RaRhF6 [R-3m] by r²SCAN -> largest on-site spin moment 0.608 μ_B
KFeSSe [P2, monoclinic] by r²SCAN -> largest on-site spin moment 3.352 μ_B
CaSc₂MoO₆ [R3, rhombohedral] by mBEEF -> largest on-site spin moment 1.690 μ_B
BaMnPtO6 [P312] by PBEsol+U (remark: doubtful: the moment doesn't fit the electron count, so bands are partly filled on this k-mesh) -> largest on-site spin moment 2.885 μ_B